Computed values

| crystal | symmetry | theory | enthalpy of formation [eV/atom] |
|---|---|---|---|
| HfVNbN3 | I4mm | PET-MAD-S 1.6 (machine-learned potential) | -1.43 |
| ordered Cd0.25Zn0.75Se | Cm | DFT-LDA | -0.62 |
| AlB3N4 | P-43m | TPSS | -0.98 |
| TaW2 | I4/mmm | MACE-MPA-0 (machine-learned potential) | -0.10 |